Simulation summary

LDA predicts that a cadmium atom occupying a germanium lattice site (Cd$_{Ge}$) in rhombohedral GeTe (substituted fraction x = 1/16) has a calculated gap between filled and empty levels of 0.133 eV and a calculated widest gap near the Fermi level of 0.264 eV. Experimentally, undoped GeTe (R3m) has an optical gap of 0.5 eV.

TM predicts that K3Na3Pt3SbTe5 [P1] (far pair) has a calculated gap between filled and empty levels of 0.000 eV.

HISS gives Ti substituting for Cr in CrGaSe3 [Cc] (1 in 6) a calculated gap between filled and empty levels of 1.522 eV, a net spin moment of the cell of 16 μB and a largest spin moment on one atom of 3.201 μB.

LDA predicts that an arsenic atom occupying a tellurium lattice site (As$_{Te}$) (site 3 of 3) in Pb$_{2}$SeTe [Pm] (substituted fraction x = 1/6) has a calculated gap between filled and empty levels of 0.000 eV.

DD-r2SCANH predicts that P substituting for C (next to 1 H) in ZnC4H2O4 [C2/c] (1 in 16) has a calculated gap between filled and empty levels of 4.705 eV, a net spin moment of the cell of 1 μB and a largest spin moment on one atom of 0.175 μB.

DD-RSH-CAM predicts that P substituting for O (site 2 of 8) in Hf3ZrO8 [Pm] (1 in 16) has a calculated gap between filled and empty levels of 2.095 eV, a net spin moment of the cell of 1 μB and a largest spin moment on one atom of 0.449 μB.

HSE06 gives a bromine atom occupying a sulfur lattice site (Br$_{S}$) (site 2 of 4) in Mg$_{3}$Zn$_{3}$S$_{4}$Te$_{2}$ [P3m1] (substituted fraction x = 1/12) a calculated gap between filled and empty levels of 0.000 eV.

TASK predicts that a neutral niobium-site vacancy (V$_{Nb}$) (site 1 of 2) in alpha-NbO$_{2}$ (48-atom supercell) has a calculated gap between filled and empty levels of 0.000 eV.

HSE06 predicts that a chlorine atom occupying a selenium lattice site (Cl$_{Se}$) (site 3 of 3) in Cd$_{2}$Hg$_{3}$Se$_{3}$Te$_{2}$ [Cm] (substituted fraction x = 1/9) has a calculated gap between filled and empty levels of 0.000 eV.

PBEsol gives RbMo₃S₃ [P6₃/m, #176] a calculated gap between filled and empty levels of 0.000 eV.

PBEsol gives Si substituting for O in SrRu2O6 [P-31m] (16.7% Si) a calculated gap between filled and empty levels of 0.000 eV.

r2SCANh gives a neutral magnesium interstitial (Mg$_{i}$) in Mg$_{2}$AgO$_{6}$I [R3] (40-atom supercell) a calculated gap between filled and empty levels of 1.615 eV.

ωB97X predicts that a sulfur atom occupying a fluorine lattice site (S$_{F}$) in B2 KF (substituted fraction x = 1/16) has a calculated gap between filled and empty levels of 5.565 eV, a net spin moment of the cell of 1 μB and a largest spin moment on one atom of 0.532 μB.

HSE06 gives Sb substituting for Bi in In2PBi [I-42d] (1 in 8) (remark: doubtful: the k-points may have missed a band edge, or a crossing of bands) a calculated gap between filled and empty levels of 0.000 eV.

PBEsol predicts that a sheet of HfSeTe has a calculated gap between filled and empty levels of 0.000 eV.

r2SCAN predicts that a neutral Zn vacancy (next to 8 Ti and 6 Zn) in HfTi2Zn3 [P4/mmm] (24-atom cell) has a calculated gap between filled and empty levels of 0.000 eV.